We ran DFT-PBEsol on SrIr2 in Fd-3m (-1% biaxial strain in the (001) plane) and found that its density of states within about 0.2 eV of the Fermi level is 1.023 states/eV per atom, its energy relative to the unstrained cell is 2.443 meV/atom and its mean in-plane stress, positive in tension is -2.158 GPa.